Ti3Ta3GeSi2 (space group P-62m); vdW-DF2; theoretical bandgap: 0.0 eV